Calculated properties

intermetallic TiRuNiAl [P4mm] was studied in DFT-PBEsol (remark: without LO-TO splitting), where its highest zone-center phonon frequency equals 411 cm⁻¹.